DFT results

| Formula | Space group | Method | Result | measured |
|---|---|---|---|---|
| IrLiCs2I6 | No. 225 | r²SCAN | density 5.32 g/cm³; energy above competing phases 76 meV/atom; cohesive energy 2.77 eV/atom | - |
| Bi3Zr5As | No. 193 | r²SCAN | density 9.49 g/cm³; energy above competing phases 30 meV/atom; cohesive energy 4.90 eV/atom; states at Fermi level 0.69 per eV per atom | - |
| CaSbO2I | No. 11 | r2SCAN+rVV10 | density 4.89 g/cm³; cohesive energy 4.47 eV/atom | - |
| TcAlSrO6 | No. 216 | GGA-PBEsol | density 4.84 g/cm³ | - |
| NaLiAs2Te4 | R-3m | r2SCAN+rVV10 | density 5.36 g/cm³; energy above competing phases 59 meV/atom; cohesive energy 2.76 eV/atom | - |
| Ga2Au2Sr | No. 129 | r²SCAN | density 9.65 g/cm³; energy above competing phases -21 meV/atom; cohesive energy 3.50 eV/atom; states at Fermi level 0.41 per eV per atom | - |
| PdFe3LiP12 | No. 148 | r²SCAN | density 4.52 g/cm³; energy above competing phases 24 meV/atom; cohesive energy 3.96 eV/atom; states at Fermi level 0.27 per eV per atom | - |
| Zr2SiTe2 | No. 166 | r2SCAN+rVV10 | density 6.05 g/cm³; energy above competing phases 98 meV/atom; cohesive energy 5.30 eV/atom; states at Fermi level 0.30 per eV per atom | - |
| HoInO3 | P63cm | r²SCAN | density 7.88 g/cm³; energy above competing phases 8 meV/atom | - |
| Sr2Mg14Cd3 | R-3m | r²SCAN | density 3.02 g/cm³; energy above competing phases -7 meV/atom; cohesive energy 1.75 eV/atom; states at Fermi level 0.41 per eV per atom | - |
| Na2S | P-62m | GGA-PBE | density 2.00 g/cm³; energy above competing phases 46 meV/atom; cohesive energy 2.78 eV/atom | Na2S (C1, Fm-3m): density 1.856 g/cm³; Na2S (Fm-3m): cohesive energy 208 kcal/mol (298 K) |
| CuBaGe | No. 194 | r²SCAN | density 5.83 g/cm³; energy above competing phases 65 meV/atom; cohesive energy 3.68 eV/atom; states at Fermi level 0.72 per eV per atom | - |
| RuSc3Y3Te2 | No. 189 | GGA-PBE | density 5.67 g/cm³; energy above competing phases -24 meV/atom; cohesive energy 4.85 eV/atom; states at Fermi level 1.12 per eV per atom | - |
| Cs2P2S6 | No. 71 | r2SCAN+rVV10 | density 2.94 g/cm³; cohesive energy 3.56 eV/atom | - |
| KTeOF3 | No. 86 | r²SCAN | density 3.97 g/cm³; energy above competing phases -29 meV/atom; cohesive energy 3.73 eV/atom | - |
| Zr3N | No. 194 | r²SCAN | density 6.57 g/cm³; cohesive energy 6.43 eV/atom; states at Fermi level 0.87 per eV per atom | - |